Calculated properties

formula	symmetry	theory	remark	result
AgS2Sc	P-42_1m, No. 113	r²SCAN	-	θ_D^el 343.1 K
zinc hexafluorotitanate	Fm-3m, No. 225	DFT-LDA	doubtful	electron effective mass 6.16 m_0
ordered Ge0.5Si5.5C	R3m, No. 160	GGA-PBEsol	without LO-TO splitting	top zone-centre optical mode 723 cm-1
SiSSe	Ima2	SevenNet-0+D3(BJ) (machine-learned potential)	-	ΔE (vs. C2/m phase) 7.51 meV atom⁻¹